Calculated properties

Q: What does CCSD(T)//ωB97X-D3(BJ) give for the gas-phase dissociation CHF2CHF → CHF=CHF + F (parent molecule: 1,2,2-trifluoroethyl radical) (remark: not checked against measurements)?
A: The bond dissociation energy (BDE) at 0 K is 2.35 eV.